Simulation summary

a-SiO2 (4.1 OH/nm²), surface O atom (bonded to Si, and to Al of the adsorbate; 0.3 Å below the adsorbate-free surface's top heavy atom) beside the adsorbed product of the step O-H* + AlCl3 → O-AlCl2* + HCl, adsorbed at an areal density of 0.69/nm² | r2SCAN+rVV10 (remark: one small patch, and a learned potential made the glass; the surface is metastable, as it has a lower form; the product may have lower forms) | interatomic distance between bonded O and Si atoms: 1.59 Å | length of the O-Al bond to the adsorbed species: 1.72 Å